At the r2SCAN level, Chevrel-phase Mo6TlS8(10-11) (Tl-terminated, with S beneath) shows a work function of 4.15 eV. According to r2SCAN, CoNb4P(001) in P4/mcc (terminated by 4 Nb, with CoP beneath) has a work function of 4.25 eV.